Simulation summary

* KCuRe2O8 in P-3: r2SCAN shifted to the HSE06 gap computed onset above band gap 0.05 eV, onset of direct absorption at 10 per μm 2.63 eV, direct absorption at 589 nm 0.00 per μm, efficiency of an ideal solar cell 0.5 μm thick by direct absorption 10.4 %
* Fe3O4 in P2/m: r2SCAN+U shifted to the HSE06 gap computed onset above band gap 0.32 eV, onset of direct absorption at 10 per μm 3.12 eV, direct absorption at 589 nm 3.4 per μm, efficiency of an ideal solar cell 0.5 μm thick by direct absorption 20.8 %
* Na3YBi2Se6 in C2/m: r2SCAN shifted to the HSE06 gap + SOC computed onset above band gap 0.28 eV, onset of direct absorption at 10 per μm 2.16 eV, direct absorption at 589 nm 4.1 per μm, efficiency of an ideal solar cell 0.5 μm thick by direct absorption 18.3 %
* Sb2Se3 in P2_1/c: r2SCAN+rVV10 shifted to the HSE06 gap computed onset above band gap 0.34 eV, onset of direct absorption at 10 per μm 2.20 eV, direct absorption at 589 nm 7.4 per μm, efficiency of an ideal solar cell 0.5 μm thick by direct absorption 22.1 %
* Sc3MoN4 in P2/c: r2SCAN shifted to the HSE06 gap computed onset above band gap 0.44 eV, onset of direct absorption at 10 per μm 1.77 eV, direct absorption at 589 nm 62 per μm, efficiency of an ideal solar cell 0.5 μm thick by direct absorption 20.3 %
* Tl2PbTe2 in R-3m: r2SCAN+rVV10 shifted to the HSE06 gap computed onset above band gap 0.66 eV, onset of direct absorption at 10 per μm 1.67 eV, direct absorption at 589 nm 54 per μm, efficiency of an ideal solar cell 0.5 μm thick by direct absorption 15.1 %
* Ba3LaAl2O8 in P2/c: r2SCAN shifted to the HSE06 gap computed onset above band gap 0.07 eV, onset of direct absorption at 10 per μm 2.59 eV, direct absorption at 589 nm 0.00 per μm, efficiency of an ideal solar cell 0.5 μm thick by direct absorption 11.2 %
* GeSb2Te4 in R3m: r2SCAN+rVV10 shifted to the HSE06 gap computed onset above band gap 0.06 eV, onset of direct absorption at 10 per μm 0.99 eV, direct absorption at 589 nm 100 per μm, efficiency of an ideal solar cell 0.5 μm thick by direct absorption 9.3 %
* LiLaPH in P4/nmm: r2SCAN shifted to the HSE06 gap computed onset above band gap 0.23 eV, onset of direct absorption at 10 per μm 2.03 eV, direct absorption at 589 nm 19 per μm, efficiency of an ideal solar cell 0.5 μm thick by direct absorption 24.0 %
* Ba3ReO5Cl2 in Cmcm: r2SCAN shifted to the HSE06 gap computed onset above band gap 0.06 eV, onset of direct absorption at 10 per μm 5.66 eV, direct absorption at 589 nm 0.00 per μm, efficiency of an ideal solar cell 0.5 μm thick by direct absorption 4.2 %
* BiAlS3 in P2_1/c: r2SCAN shifted to the HSE06 gap + SOC computed onset above band gap 0.14 eV, onset of direct absorption at 10 per μm 2.66 eV, direct absorption at 589 nm 0.00 per μm, efficiency of an ideal solar cell 0.5 μm thick by direct absorption 11.5 %
* wurtzite ZnTe in P63mc: r2SCAN+rVV10 shifted to the HSE06 gap computed onset above band gap 0.07 eV, onset of direct absorption at 10 per μm 3.47 eV, direct absorption at 589 nm 0.00 per μm, efficiency of an ideal solar cell 0.5 μm thick by direct absorption 13.6 %